Simulation summary

| Crystal | Symmetry | experiment | Method | Remark | Formation enthalpy [eV/atom] |
|---|---|---|---|---|---|
| Al3In3N2As4 | P3m1 | - | MACE-MPA-0 (machine-learned potential) | - | -0.21 |
| Ga4AlN5 | I4/m | - | LDA | doubtful: it includes the strain energy of another functional's geometry | -0.59 |
| GaSiO3 | P-31m | - | LDA | doubtful: it includes the strain energy of another functional's geometry | -2.64 |
| Cu3Rb2KP2 | R-3m | - | WC | doubtful: it includes the strain energy of another functional's geometry | -0.27 |
| Ca2BaSiO5 | P-42m | - | r2SCAN | - | -3.09 |
| PbGe2Si2 | R3m | - | SevenNet-l3i5 (machine-learned potential) | - | 0.27 |
| Y6CN2O3 | C2/m | - | r2SCAN | - | -2.44 |
| Cu2TiCaGe | I-4m2 | - | PBEsol | - | -0.25 |
| IrAgCs2Cl6 | P-3m1 | - | r2SCAN | - | -1.38 |
| Y3MgC | Pm-3m | - | SCAN | doubtful: it includes the strain energy of another functional's geometry | -0.32 |
| PdSe2Br2Cl4 | P-1 | - | LDA | doubtful: it includes the strain energy of another functional's geometry | -0.50 |
| Cu3CaB | P4mm | - | r2SCAN+rVV10 | - | -0.05 |
| tristrontium dibismuthide (Sr3Bi2) | R-3 | - | LDA | doubtful: it includes the strain energy of another functional's geometry | -0.97 |
| SnCdNaK | F-43m | - | r2SCAN | - | -0.20 |
| potassium azide (KN3) | R-3m | KN3 (I4/mcm): formation enthalpy -0.33 kcal/mol | RPA@r2SCAN | - | 0.00 |
| η-Hf3N2 | - | - | PBEsol | - | -1.57 |
| Cd3BeS3Te | R3m | - | PBEsol | - | -0.59 |
| MoTaN | P4/nmm | - | SG4 | - | -0.86 |
| GaInTe3 | P21/m | - | rVV10 | - | -0.19 |
| BSiAsN4 | R3 | - | MS0 | - | -0.47 |
| PtCaSr2Ba | P4/mmm | - | AM05 | - | -0.34 |
| PtLaSbO6 | P312 | - | PBEsol | - | -1.89 |
| ZnCd2CaSe4 | R3m | - | r2SCAN+D3(BJ) | - | -1.02 |
| GaAgMg6 | I4/mmm | - | HSE06 | doubtful: it includes the strain energy of another functional's geometry | -0.07 |
| ZnCu3W2 | P4/mmm | - | MS2 | - | 0.20 |
| Cd3MgSe2Te2 | Cmm2 | - | r2SCAN | - | -0.79 |
| Al2In2AsP3 | P3m1 | - | r2SCAN | - | -0.50 |
| PtW | Pmma | - | HSE06 | - | -0.29 |
| Zn3Ca2O5 | R-3m | - | r2SCAN | - | -2.18 |
| magnesium metasilicate (MgSiO3) | R3c | MgSiO3 (enstatite, Pbca): formation enthalpy -1545.6 kJ/mol (298.15 K) | TPSS | - | -2.74 |
| VZrSi | P4/nmm | - | PBEsol+SOC | doubtful: it includes the strain energy of another functional's geometry | -0.80 |
| Al6ZnCa | P4/mmm | - | vdW-DF-cx | - | -0.10 |